Within DFT-r2SCAN, ZnHgSTe [P3m1, #156] is found to have a length of lattice vector a of 4.257 Å, a unit-cell parameter c of 6.945 Å, a density of 6.483 g/cm^3, an average nearest-neighbour interatomic distance of 2.470 Å and a shortest nearest-neighbor distance of 2.318 Å.

Within DFT (LDA), the (110) W4Ag surface [I4/mmm, #139] (9.1 Å thin film) is found to have a calculated band-gap energy of 0.0 eV.

ordered Si0.375Ge0.625 [Cm, #8] was studied in DFT-PBEsol, where its formation energy from the elements equals 0.1 eV atom⁻¹.

A neutral Y-on-Ga antisite (site 2 of 2) in GaY2N3 [P3m1, #156] (calculated in a cell of 36 atoms) was studied in DFT-PBEsol, where its average outward breathing displacement of the defect's nearest neighbours equals 0.217 Å and its largest displacement of a host atom equals 0.278 Å.

the (10-10) Hf2TiCN2 surface [P-3m1, #164] (5.5 Å thin film) was studied in MS2 (remark: doubtful: it includes the strain energy of another functional's geometry), where its surface energy equals 3.0 J/m².

A two-dimensional (2D) nanosheet of 2H-SnS2 [P-3m1, #164] (N = 2 layers) was studied in HSEsol, where its E_vac − E_VBM equals 7.3 eV. Experimentally, SnS2 (P-3m1) has an ionisation energy of 6.44 eV (single crystal, 300 K, slight surface contamination, possible band bending, XPS).

A neutral Zn-on-Mg antisite in ordered Mg0.75Zn0.25O [Pm-3m, #221] (32-atom cell, chemical potentials of the pure elements) was studied in PBE+D3(BJ) (remark: doubtful: it includes the strain energy of another functional's geometry), where its defect formation energy equals 3.1 eV.

Within PET-OMat-S (machine-learned potential), Pt substituting for Ni (site 1 of 2) in BaHfNi4Al6 [P6/mmm] (1 in 12) is found to have a substitution energy of -1.0 eV.